Simulation summary

A tungsten atom occupying a zirconium lattice site (next to 4 Co and 3 Ni) in Zr₄CoNi₃ [Pmm2, No. 25] (substitution level 1/16) was studied in HSE06 hybrid DFT (remark: doubtful: it includes the strain energy of another functional's geometry), where its substitution energy equals 1.36 eV.
The (100) surface of Cd2Zn3S3Se2 [Imm2] (6.0 Å film) was studied in HSEsol+SOC, where its calculated band gap equals 2.61 eV.
Within HSEsol, the (010) surface of HgZn2Te3 [Cc] (6.6 Å film) is found to have a calculated smallest direct gap of 2.067 eV.
In₂S₃ [Cm, No. 8] was studied in TPSS, where its hole mass (harmonic mean over directions) equals 0.918 m_e.
Within DFT (PBEsol), a (001) slab of Mn₂Ni₄Zn₃ [C2/m, No. 12] (film thickness 22.1 Å) is found to have a surface energy of 1.81 J/m2.
Within MACE-MPA-0 (machine-learned potential), a (100) slab of MgAgCu₂ [I-4m2, No. 119] (film thickness 5.8 Å) is found to have a surface energy of 1.00 J/m2.
Within rev-vdW-DF2, a nanosheet of CrPS₄ [C2/m, No. 12] (2 monolayers) is found to have a largest spin moment on one atom of 2.777 μB.
Within HSEsol, the (11-20) surface of CoCu2 [P-6m2] (7.4 Å film) is found to have a calculated band gap of 0.00 eV.
A (10-10) film of AuGa (about 10 Å thick, with In for the outermost Ga) was studied in vdW-DF-cx, where its density of states within about 0.2 eV of the Fermi level equals 0.409 states/eV per atom.
A nanosheet of Hf₂Ti₂Se₇Te was studied in r2SCAN meta-GGA, where its density of states within about 0.4 eV of the Fermi level equals 0.293 states/eV per atom.
Within rev-vdW-DF2, a (110) film of LaYInGa (about 8 Å thick, with Pb for the outermost In) is found to have a density of states within about 0.2 eV of the Fermi level of 0.891 states/eV per atom.
Within DFT (PBEsol), the (001) surface of TiGa [I41/amd] (14.4 Å film) is found to have a density of states within about 0.2 eV of the Fermi level of 0.624 states/eV per atom.
A neutral oxygen-site vacancy (next to 1 Ru) in Y₆RuO₁₂ [R-3, No. 148] (periodic cell with 38 atoms) was studied in r2SCAN meta-GGA, where its mean outward shift of the defect site's first shell of neighbours equals 0.205 Å and its largest shift of a host atom equals 0.235 Å.
Within HSE06 hybrid DFT, Cd3Zn3S4Se2 [C2] is found to have a lattice constant a of 12.92 Å, a lattice constant b of 5.712 Å, a lattice constant c of 8.142 Å, a density of 4.795 g/cm³, a mean distance to the nearest neighbour of 2.428 Å and a β of the conventional cell of 109.1 °.
A neutral oxygen-site vacancy (site 4 of 4) in body-centered tetragonal NbO₂ [I4₁/a, No. 88] (periodic cell with 48 atoms) was studied in r2SCAN meta-GGA, where its mean outward shift of the defect site's first shell of neighbours equals 0.038 Å and its largest shift of a host atom equals 0.201 Å.
Within PBEsol+D4, a (110) slab of NaCl-type AmP (film thickness 6.0 Å) is found to have a net moment of 3.03 μB/atom.